Relaxed structures from a DFT study of Ni on Hf's site in HfSiO4 (I41/amd)

They can include metastable forms and reference structures, such as a clean host or a free molecule. Learned potentials proposed many of the starting structures, and made any amorphous part.

A periodic cell (Hf29NiO120Si30, charge -2, net moment 2 μB), relaxed in DD-r2SCAN (26.9% exact exchange):
180
Lattice="9.8282 3.2761 8.9057 3.2761 -9.8282 -8.9057 -3.2761 9.8282 -8.9057" pbc="T T T"
O 0.001 1.223 -15.929
Si 0 0.028 -14.852
O 1.2 -3.272 -14.432
O 1.208 0.017 -13.783
Hf 3.278 -0.004 -13.36
Si -0.003 3.261 -13.358
O 3.276 -2.069 -12.994
O 3.29 2.063 -12.935
O -0.002 2.064 -12.273
O -0.005 4.471 -12.287
Si 3.276 -3.276 -11.916
Hf 0.005 -0.007 -11.874
Si 3.276 3.272 -11.871
O 2.073 -0.023 -11.467
O 4.481 -0.025 -11.466
O -2.07 6.557 -11.441
O 2.023 -3.276 -10.932
O 4.528 -3.277 -10.933
O 2.066 3.276 -10.808
O 4.485 3.28 -10.806
Si 3.274 -6.509 -10.379
Si 3.277 -0.044 -10.379
Hf -0.01 3.272 -10.396
Hf 6.552 3.276 -10.39
O 6.565 -1.194 -9.983
O 0 1.209 -9.968
O 6.547 1.213 -9.972
O -0.004 5.341 -9.973
O 3.274 -7.759 -9.357
O 3.277 1.207 -9.357
O 3.275 -5.335 -9.296
O 3.275 -1.217 -9.296
O 3.279 5.332 -9.315
Ni 3.271 -3.276 -9.207
Hf 3.279 -9.796 -8.902
Si 6.55 0.002 -8.906
Hf 3.272 3.244 -8.902
Si -0.001 6.552 -8.912
O 1.207 -3.277 -8.529
O 5.345 -3.275 -8.529
O 1.198 3.268 -8.495
O 5.346 3.273 -8.488
O 7.757 3.279 -8.488
O 5.357 -6.561 -7.828
O 1.194 0.009 -7.827
O 5.356 0.012 -7.829
O 7.762 0.002 -7.842
O 1.208 6.548 -7.845
O -1.209 6.556 -7.845
Hf 3.275 -6.468 -7.439
Si 6.503 -3.276 -7.437
Hf 3.276 -0.084 -7.439
Si -0.011 3.268 -7.43
Si 6.552 3.276 -7.419
Hf 3.28 6.54 -7.418
O 3.274 2.052 -7.024
O 9.829 2.082 -7.001
O 3.274 4.47 -7.001
O 3.275 -4.577 -6.819
O 3.276 -1.975 -6.819
O -0.016 2.067 -6.355
O 6.564 2.07 -6.351
O -0.005 4.481 -6.373
O 6.539 4.482 -6.351
O 0.004 8.623 -6.373
O 6.53 -4.48 -6.348
O 6.531 -2.072 -6.347
Hf 6.539 -6.547 -5.936
Si 3.276 -3.276 -5.93
Hf 0.012 -0.006 -5.936
Hf 6.542 -0.006 -5.936
Si 3.275 3.248 -5.946
Hf -0.001 6.552 -5.95
Hf 6.561 6.558 -5.936
O 4.498 -6.605 -5.492
O 8.619 0.002 -5.531
O 2.053 0.053 -5.492
O 4.503 0.053 -5.491
O 2.075 6.548 -5.527
O 8.601 6.499 -5.491
O 4.485 6.55 -5.531
O 8.615 -3.283 -4.874
O 2.067 3.259 -4.877
O 4.482 3.253 -4.875
O 8.621 3.299 -4.875
O 2.072 9.828 -4.874
O 2.07 -3.276 -4.824
O 4.481 -3.276 -4.824
Hf 6.535 -3.277 -4.456
Si 3.278 0.014 -4.453
Si 9.821 0.003 -4.453
Hf -0.003 3.28 -4.455
Hf 6.552 3.276 -4.453
Si 3.283 6.549 -4.453
O -0.001 5.345 -4.088
O 6.553 -5.349 -4.033
O 6.568 -1.207 -4.029
O -0.015 1.213 -4.029
O 6.58 1.21 -4.027
O 6.523 5.342 -4.027
O 6.536 7.759 -4.029
O 9.831 -5.345 -3.386
O 3.28 -1.195 -3.382
O 9.804 -1.215 -3.403
O 3.277 1.212 -3.367
O 9.804 1.22 -3.403
O 3.299 5.332 -3.403
O 3.299 7.767 -3.403
Hf 3.276 -3.276 -2.98
Hf 9.829 -3.267 -2.971
Si -0.001 0.004 -2.966
Si 6.577 0 -2.96
Hf 3.27 3.283 -2.969
Si 6.526 6.552 -2.96
Hf 3.275 9.818 -2.971
O 7.759 -3.29 -2.55
O 11.898 -3.252 -2.561
O 1.202 3.299 -2.561
O 5.345 3.266 -2.553
O 7.758 3.286 -2.553
O 5.344 9.842 -2.55
O 5.345 -3.281 -2.536
O 1.209 0 -1.903
O 5.358 0 -1.903
O 7.775 -0.004 -1.884
O 5.328 6.556 -1.884
O 7.745 6.552 -1.903
Si 6.557 -3.289 -1.478
Hf 3.285 0.003 -1.49
Hf 9.884 -0.001 -1.453
Si 6.552 3.276 -1.485
Hf 3.219 6.553 -1.452
Si 6.546 9.841 -1.478
O 9.832 -4.489 -1.066
O 3.279 -2.066 -1.067
O 9.815 -2.082 -1.077
O 3.275 2.067 -1.062
O 9.814 2.079 -1.076
O 3.289 4.472 -1.076
O 6.558 -2.078 -0.412
O 6.555 2.069 -0.417
O 6.548 4.483 -0.417
O 6.546 8.63 -0.412
O 6.548 11.048 -0.41
Si 9.829 -3.279 0
Hf 6.577 -0.005 -0.001
Si 3.277 3.278 0.002
Si 9.826 3.274 0.002
Hf 6.526 6.557 -0.001
O 2.077 0.007 0.411
O 4.494 0.005 0.41
O 8.617 -0.001 0.447
O 8.61 6.547 0.409
O 4.487 6.553 0.448
O 8.617 -3.278 1.063
O 11.023 -3.288 1.077
O 4.489 3.28 1.066
O 8.614 3.272 1.066
Si 3.286 0.008 1.476
Si 9.877 -0.001 1.469
Hf 6.552 3.276 1.486
Hf 6.547 9.84 1.487
O 6.55 -1.212 1.902
O 6.549 1.208 1.901
O 6.555 5.344 1.901
O 6.554 7.764 1.902
O 9.848 -1.204 2.558
O 3.291 1.208 2.55
O 9.849 1.204 2.558
Si 6.558 -0.002 2.966
Si 6.545 6.554 2.966
O 5.344 3.279 3.385
O 7.759 3.273 3.385
O 7.765 0.006 4.032
O 7.755 6.552 4.031
Hf 9.844 0.001 4.45
Si 6.552 3.276 4.452
O 9.826 2.073 4.873
O 6.548 2.068 5.52
O 8.618 3.272 7.005

A periodic cell (Hf29NiO120Si30, net moment 2 μB), relaxed in r2SCAN:
180
Lattice="9.8719 3.2906 8.956 3.2906 -9.8719 -8.956 -3.2906 9.8719 -8.956" pbc="T T T"
O -0.011 1.218 -16.026
O 1.208 -3.334 -14.497
O 1.207 0.028 -13.868
Hf 3.294 0.014 -13.519
Si -0.002 3.273 -13.433
O 3.192 -2.053 -13.135
O 3.275 2.061 -13.035
O 0.011 4.494 -12.358
O 0.002 2.066 -12.34
Si 3.125 -3.223 -12.026
Si 3.284 3.253 -11.942
O 2.097 -0.122 -11.56
O 4.543 0.025 -11.644
O -2.069 6.575 -11.515
O 1.895 -3.375 -11.088
O 4.378 -2.719 -10.946
O 2.089 3.215 -10.836
O 4.487 3.213 -10.845
Si 3.372 -0.215 -10.587
Si 3.281 -6.537 -10.429
Hf -0.009 3.271 -10.449
Hf 6.585 3.285 -10.45
O 3.684 -1.821 -9.984
O 6.582 -1.199 -10.037
O 0.037 1.202 -10.019
O 6.55 1.215 -10.029
O 0.008 5.35 -10.031
O 3.271 -7.793 -9.39
O 3.293 5.331 -9.377
O 3.309 -5.355 -9.342
O 3.303 0.75 -9.317
Hf 3.284 -9.855 -8.959
Hf 3.288 3.3 -8.965
Si -0.001 6.57 -8.963
Si 0.03 -0.019 -8.948
Si 6.561 0.004 -8.948
Ni 3.267 -3.458 -8.593
O 1.228 -3.309 -8.575
O 5.373 -3.34 -8.605
O 1.226 3.268 -8.529
O 5.347 3.268 -8.535
O 7.78 3.277 -8.54
O 5.373 -6.585 -7.871
O 1.239 -0.06 -7.855
O 5.357 -0.045 -7.852
O 7.786 0.009 -7.888
O -1.215 6.569 -7.883
O 1.217 6.565 -7.89
Hf 3.286 -6.557 -7.479
Si 6.536 -3.303 -7.483
Si 0.006 3.281 -7.452
Si 6.569 3.28 -7.46
Hf 3.294 6.591 -7.455
Hf 3.296 0.012 -7.318
O 3.294 2.091 -7.069
O 3.276 4.506 -7.058
O 3.3 -2.027 -7.02
O 9.877 2.079 -7.046
O 3.287 -4.555 -6.902
O 6.555 -4.505 -6.381
O 6.558 -2.088 -6.396
O 0.008 2.064 -6.383
O 6.561 2.065 -6.386
O 0.003 4.498 -6.376
O 6.566 4.496 -6.387
O 0.003 8.662 -6.444
Hf 6.568 -6.572 -5.976
Hf 6.592 -0.016 -5.968
Si 3.285 3.304 -5.971
Si 9.862 3.305 -5.982
Hf -0.002 6.584 -6.006
Hf 6.584 6.579 -5.965
Si 3.296 -3.258 -5.95
O 8.652 0.002 -5.588
O 2.074 6.626 -5.571
O 4.507 -6.619 -5.545
O 2.072 0.043 -5.501
O 4.506 0.04 -5.499
O 8.643 6.544 -5.534
O 4.496 6.551 -5.534
O 8.65 -3.318 -4.907
O 2.084 -3.243 -4.867
O 4.508 -3.245 -4.867
O 2.072 3.281 -4.896
O 4.492 3.314 -4.889
O 8.647 3.307 -4.906
O 2.089 9.871 -4.946
Hf 6.581 -3.299 -4.478
Si 9.842 -0.014 -4.48
Hf 0 3.292 -4.456
Hf 6.58 3.288 -4.477
Si 3.27 6.601 -4.472
Si 3.288 0.02 -4.426
O 6.595 -1.22 -4.064
O -0.019 1.221 -4.054
O 6.593 1.213 -4.056
O 6.564 5.364 -4.05
O 6.575 7.797 -4.05
O 6.571 -5.383 -4.037
O 0.141 5.395 -4.032
O 9.858 -5.369 -3.397
O 3.288 -1.203 -3.374
O 9.758 -1.244 -3.435
O 3.288 1.236 -3.366
O 9.801 1.223 -3.438
O 3.169 5.415 -3.356
O 3.322 7.819 -3.407
Hf 3.293 -3.293 -2.979
Hf 9.866 -3.283 -2.983
Si 6.587 -0.005 -2.984
Hf 3.277 3.307 -2.969
Hf 9.87 3.267 -2.991
Si 6.574 6.581 -2.979
Hf 3.327 9.886 -3.015
O 5.364 -3.304 -2.557
O 7.789 -3.32 -2.571
O 11.945 -3.258 -2.572
O 1.206 3.294 -2.562
O 5.362 3.304 -2.569
O 7.797 3.299 -2.571
O 5.377 9.885 -2.567
O 1.21 0.003 -1.912
O 5.364 -0.008 -1.919
O 7.785 -0.006 -1.89
O 5.359 6.582 -1.894
O 7.789 6.577 -1.903
Si 6.582 -3.31 -1.492
Hf 3.292 0.007 -1.484
Hf 9.879 -0.021 -1.468
Si 6.582 3.296 -1.496
Si 6.588 9.877 -1.487
Hf 3.319 6.606 -1.446
O 9.861 -4.526 -1.064
O 3.288 -2.082 -1.071
O 9.838 -2.104 -1.082
O 3.292 2.089 -1.07
O 9.884 2.072 -1.083
O 3.291 4.513 -1.083
O 6.583 -2.102 -0.412
O 6.582 2.081 -0.423
O 6.587 4.51 -0.417
O 6.576 8.658 -0.415
O 6.585 11.09 -0.412
Si 9.864 -3.304 0.006
Hf 6.605 -0.002 -0.013
Si 3.289 3.304 0.004
Hf 6.587 6.583 0.015
O 2.077 0.017 0.396
O 4.518 0.011 0.396
O 8.662 -0.005 0.441
O 4.505 6.585 0.427
O 8.668 6.578 0.42
O 8.649 -3.304 1.086
O 11.073 -3.3 1.085
O 4.51 3.312 1.072
O 8.675 3.288 1.076
Si 3.298 0.014 1.457
Si 9.919 -0.01 1.478
Hf 6.585 3.292 1.483
Hf 6.573 9.875 1.491
O 6.608 -1.213 1.894
O 6.598 1.222 1.89
O 6.597 5.367 1.908
O 6.579 7.793 1.906
O 3.299 1.222 2.539
O 9.894 -1.218 2.578
O 9.895 1.203 2.573
Si 6.605 0.007 2.961
Hf 9.859 3.275 2.991
Si 6.582 6.581 2.987
O 5.36 3.291 3.398
O 7.791 3.296 3.397
O 7.811 0.014 4.05
O 7.798 6.594 4.063
Hf 9.888 0 4.473
Si 6.574 3.298 4.472
O 9.865 2.081 4.894
O 6.588 2.081 5.545
Si 9.866 3.294 5.974
O 8.65 3.281 7.049

A periodic cell (Hf29NiO120Si30, charge -1, net moment 3 μB), relaxed in r2SCAN:
180
Lattice="9.8719 3.2906 8.956 3.2906 -9.8719 -8.956 -3.2906 9.8719 -8.956" pbc="T T T"
O 0.004 1.237 -16.008
Si 0.004 0.024 -14.931
O 1.212 -3.289 -14.514
O 1.22 0.011 -13.853
Hf 3.294 -0.005 -13.424
Si -0.002 3.297 -13.436
O 3.29 -2.087 -13.033
O 3.287 2.069 -13.014
O 0 2.074 -12.366
O -0.006 4.495 -12.341
Si 3.289 -3.305 -11.96
Hf 0.009 -0.002 -11.94
Si 3.289 3.283 -11.939
O 2.082 -0.043 -11.522
O 4.502 -0.041 -11.522
O -2.078 6.585 -11.517
O 2.071 -3.319 -10.905
O 4.508 -3.319 -10.905
O 2.072 3.286 -10.866
O 4.506 3.283 -10.865
Si 3.287 -6.56 -10.452
Hf -0.009 3.29 -10.452
Si 3.292 -0.08 -10.422
Hf 6.581 3.289 -10.448
O 6.589 -1.206 -10.034
O -0.001 1.216 -10.036
O 6.58 1.217 -10.032
O -0.005 5.366 -10.029
O 3.289 -7.787 -9.386
O 3.289 -5.371 -9.359
O 3.29 1.188 -9.399
O 3.29 5.353 -9.37
O 3.291 -1.266 -9.322
Ni 3.29 -3.396 -9.124
Hf 3.296 -9.852 -8.952
Si -0.002 0.003 -8.955
Si 6.581 0.004 -8.953
Hf 3.286 3.255 -8.956
Si -0.002 6.584 -8.961
O 1.266 -3.291 -8.59
O 5.313 -3.29 -8.59
O 1.202 3.284 -8.545
O 5.369 3.289 -8.539
O 7.797 3.295 -8.538
O 5.372 -6.586 -7.876
O 1.201 0.019 -7.871
O 5.378 0.019 -7.869
O 7.8 0.003 -7.88
O -1.217 6.587 -7.885
O 1.213 6.584 -7.885
Hf 3.29 -6.519 -7.485
Si 6.496 -3.289 -7.479
Hf 3.29 -0.048 -7.474
Si -0.014 3.287 -7.471
Si 6.583 3.293 -7.461
Hf 3.292 6.57 -7.465
O 3.289 -4.461 -7.064
O 3.289 2.076 -7.068
O 9.876 2.091 -7.045
O 3.288 4.502 -7.044
O 3.29 -1.929 -6.824
O 6.546 -4.503 -6.394
O 6.53 -2.078 -6.389
O -0.02 2.079 -6.388
O 6.594 2.083 -6.381
O -0.006 4.506 -6.401
O 6.579 4.509 -6.386
O 0.005 8.659 -6.39
Hf 6.576 -6.577 -5.972
Si 3.289 -3.261 -5.977
Hf 0.014 0 -5.972
Hf 6.568 0.001 -5.968
Si 3.29 3.276 -5.978
Hf -0.001 6.58 -5.981
Hf 6.583 6.588 -5.972
O 4.504 -6.561 -5.553
O 8.656 0.003 -5.555
O 2.076 6.581 -5.558
O 4.504 6.583 -5.554
O 8.654 6.601 -5.553
O 2.057 0.082 -5.522
O 4.526 0.082 -5.521
O 2.079 -3.336 -4.873
O 4.498 -3.337 -4.873
O 8.644 -3.29 -4.899
O 2.074 3.278 -4.901
O 4.504 3.282 -4.897
O 8.662 3.303 -4.896
O 2.081 9.872 -4.898
Hf 6.562 -3.295 -4.482
Si 3.292 0.022 -4.479
Si 9.87 0.001 -4.477
Hf -0.005 3.284 -4.485
Hf 6.584 3.289 -4.477
Si 3.288 6.58 -4.477
O 6.587 -5.374 -4.06
O 6.588 -1.216 -4.057
O -0.02 1.217 -4.054
O -0.002 5.359 -4.087
O 6.574 5.368 -4.058
O 6.563 7.796 -4.057
O 6.61 1.218 -4.047
O 9.872 -5.368 -3.404
O 3.293 -1.211 -3.416
O 9.872 -1.217 -3.407
O 3.293 1.217 -3.375
O 9.878 1.216 -3.403
O 3.286 5.362 -3.407
O 3.283 7.795 -3.403
Hf 3.289 -3.294 -2.996
Hf 9.867 -3.288 -2.988
Si -0.001 0 -2.984
Si 6.598 -0.003 -2.978
Hf 3.288 3.291 -2.984
Si 6.564 6.581 -2.98
Hf 3.288 9.867 -2.982
O 5.365 -3.295 -2.561
O 7.794 -3.301 -2.568
O 11.945 -3.281 -2.578
O 1.21 3.297 -2.578
O 5.369 3.287 -2.569
O 7.798 3.298 -2.568
O 5.364 9.879 -2.567
O 1.216 0.002 -1.909
O 5.379 -0.004 -1.905
O 7.808 -0.008 -1.895
O 5.353 6.58 -1.898
O 7.782 6.581 -1.907
Si 6.583 -3.303 -1.489
Hf 3.299 0.001 -1.496
Hf 9.902 0.001 -1.47
Si 6.583 3.29 -1.493
Hf 3.258 6.583 -1.47
Si 6.576 9.879 -1.489
O 9.872 -4.51 -1.076
O 3.292 -2.073 -1.08
O 9.862 -2.085 -1.082
O 3.293 2.074 -1.068
O 9.864 2.084 -1.079
O 3.297 4.498 -1.081
O 6.588 -2.085 -0.414
O 6.587 2.074 -0.417
O 6.573 4.505 -0.416
O 6.574 8.662 -0.415
O 6.58 11.094 -0.412
Si 9.87 -3.293 -0.001
Hf 6.608 -0.006 0.004
Si 3.292 3.291 0.002
Hf 6.551 6.584 0.003
O 2.086 0.003 0.416
O 4.52 0 0.418
O 8.701 0.002 0.429
O 4.459 6.586 0.428
O 8.639 6.579 0.413
O 8.656 -3.293 1.076
O 11.08 -3.298 1.077
O 4.508 3.293 1.077
O 8.65 3.292 1.072
Si 3.302 0.004 1.492
Si 9.955 0.001 1.476
Hf 6.583 3.29 1.494
Hf 6.576 9.883 1.495
O 6.592 -1.218 1.907
O 6.591 1.211 1.908
O 6.566 5.369 1.906
O 6.567 7.799 1.906
O 9.905 -1.213 2.562
O 3.299 1.217 2.569
O 9.919 1.212 2.566
Si 6.591 -0.003 2.985
Si 6.566 6.584 2.982
O 5.366 3.29 3.402
O 7.796 3.287 3.4
O 7.805 -0.002 4.058
O 7.785 6.583 4.054
Hf 9.886 -0.001 4.474
Si 6.582 3.289 4.477
O 9.874 2.076 4.895
O 6.579 2.074 5.552
O 8.657 3.287 7.049

A periodic cell (Hf29NiO120Si30, charge -2, net moment 2 μB), relaxed in r2SCAN:
180
Lattice="9.8719 3.2906 8.956 3.2906 -9.8719 -8.956 -3.2906 9.8719 -8.956" pbc="T T T"
O 0.001 1.231 -16.022
Si 0 0.029 -14.936
O 1.208 -3.286 -14.516
O 1.216 0.017 -13.859
Hf 3.292 -0.003 -13.436
Si -0.003 3.275 -13.433
O 3.29 -2.076 -13.069
O 3.306 2.07 -13.009
O -0.005 4.493 -12.355
O -0.001 2.071 -12.339
Si 3.29 -3.291 -11.986
Hf 0.005 -0.007 -11.941
Si 3.291 3.286 -11.938
O 2.08 -0.025 -11.534
O 4.503 -0.027 -11.533
O -2.077 6.587 -11.508
O 2.031 -3.29 -10.991
O 4.549 -3.291 -10.991
O 2.073 3.29 -10.867
O 4.508 3.295 -10.865
Hf -0.009 3.287 -10.455
Si 3.288 -6.535 -10.438
Si 3.292 -0.046 -10.438
Hf 6.581 3.29 -10.448
O 6.594 -1.201 -10.041
O 0.001 1.216 -10.026
O 6.575 1.22 -10.03
O -0.004 5.363 -10.031
O 3.289 -7.794 -9.408
O 3.291 1.212 -9.408
O 3.294 5.353 -9.366
O 3.289 -5.353 -9.346
Ni 3.287 -3.291 -9.288
O 3.289 -1.228 -9.346
Hf 3.294 -9.838 -8.952
Si 6.579 0.002 -8.956
Hf 3.287 3.256 -8.952
Si -0.001 6.581 -8.963
O 1.216 -3.292 -8.582
O 5.365 -3.29 -8.582
O 1.206 3.283 -8.544
O 5.368 3.288 -8.538
O 7.794 3.293 -8.538
O 5.378 -6.59 -7.869
O 1.202 0.008 -7.869
O 5.377 0.011 -7.871
O 7.799 0.002 -7.884
O -1.217 6.585 -7.887
O 1.215 6.577 -7.887
Hf 3.29 -6.494 -7.48
Si 6.529 -3.29 -7.48
Hf 3.29 -0.087 -7.48
Si -0.011 3.282 -7.471
Si 6.581 3.29 -7.461
Hf 3.295 6.568 -7.46
O 3.288 2.059 -7.066
O 9.872 2.089 -7.042
O 3.289 4.492 -7.042
O 3.289 -4.602 -6.856
O 3.291 -1.979 -6.856
O 6.557 -4.502 -6.382
O 6.558 -2.079 -6.382
O -0.017 2.074 -6.389
O 6.594 2.077 -6.384
O -0.005 4.503 -6.407
O 6.568 4.504 -6.384
O 0.003 8.659 -6.407
Hf 6.568 -6.575 -5.969
Si 3.29 -3.291 -5.964
Hf 0.012 -0.006 -5.969
Hf 6.571 -0.006 -5.969
Si 3.29 3.261 -5.98
Hf -0.001 6.581 -5.985
Hf 6.59 6.587 -5.969
O 8.655 0.001 -5.564
O 2.081 6.577 -5.56
O 4.506 6.58 -5.564
O 4.521 -6.637 -5.523
O 2.06 0.055 -5.523
O 4.525 0.055 -5.522
O 8.636 6.526 -5.522
O 8.651 -3.297 -4.9
O 2.074 3.273 -4.903
O 4.504 3.267 -4.9
O 8.657 3.314 -4.9
O 2.08 9.872 -4.9
O 2.077 -3.291 -4.85
O 4.503 -3.291 -4.85
Hf 6.563 -3.292 -4.481
Si 3.292 0.015 -4.477
Si 9.864 0.003 -4.478
Hf -0.003 3.294 -4.48
Hf 6.581 3.291 -4.478
Si 3.297 6.578 -4.478
O 6.583 -5.371 -4.058
O 6.597 -1.215 -4.053
O -0.016 1.221 -4.053
O 6.61 1.218 -4.051
O -0.001 5.366 -4.113
O 6.551 5.363 -4.051
O 6.564 7.796 -4.053
O 9.875 -5.366 -3.403
O 3.294 -1.203 -3.399
O 9.848 -1.222 -3.42
O 3.291 1.22 -3.383
O 9.848 1.227 -3.42
O 3.313 5.354 -3.42
O 3.313 7.804 -3.42
Hf 3.29 -3.291 -2.997
Hf 9.872 -3.281 -2.988
Si -0.002 0.004 -2.982
Si 6.605 0 -2.977
Hf 3.284 3.297 -2.985
Si 6.556 6.581 -2.977
Hf 3.289 9.862 -2.988
O 5.367 -3.296 -2.552
O 7.796 -3.305 -2.566
O 11.949 -3.264 -2.577
O 1.209 3.315 -2.578
O 5.367 3.28 -2.569
O 7.795 3.301 -2.569
O 5.366 9.886 -2.566
O 1.216 0 -1.911
O 5.38 0 -1.912
O 7.811 -0.004 -1.892
O 5.35 6.585 -1.892
O 7.782 6.581 -1.912
Si 6.586 -3.304 -1.486
Hf 3.299 0.004 -1.499
Hf 9.925 -0.001 -1.459
Si 6.581 3.29 -1.493
Hf 3.236 6.582 -1.459
Si 6.575 9.885 -1.486
O 9.877 -4.511 -1.074
O 3.294 -2.073 -1.075
O 9.858 -2.09 -1.085
O 3.288 2.074 -1.069
O 9.858 2.087 -1.084
O 3.304 4.494 -1.084
O 6.587 -2.086 -0.413
O 6.584 2.076 -0.417
O 6.578 4.505 -0.417
O 6.575 8.667 -0.413
O 6.577 11.1 -0.41
Si 9.873 -3.293 0
Hf 6.606 -0.005 0
Si 3.291 3.292 0.003
Si 9.87 3.289 0.003
Hf 6.556 6.586 0
O 2.084 0.008 0.412
O 4.516 0.005 0.41
O 8.654 -0.001 0.448
O 4.508 6.582 0.449
O 8.646 6.576 0.41
O 8.653 -3.293 1.072
O 11.075 -3.302 1.085
O 4.511 3.295 1.074
O 8.651 3.286 1.074
Si 3.3 0.008 1.485
Si 9.924 -0.001 1.476
Hf 6.581 3.291 1.494
Hf 6.576 9.885 1.496
O 6.579 -1.22 1.91
O 6.578 1.215 1.91
O 6.584 5.366 1.91
O 6.583 7.801 1.911
O 9.894 -1.212 2.574
O 3.306 1.216 2.567
O 9.895 1.211 2.574
Si 6.588 -0.002 2.983
Si 6.574 6.583 2.983
O 5.366 3.294 3.403
O 7.796 3.287 3.403
O 7.802 0.006 4.056
O 7.791 6.581 4.056
Hf 9.889 0.001 4.475
Si 6.581 3.29 4.478
O 9.869 2.08 4.898
O 6.577 2.075 5.553
O 8.654 3.286 7.047
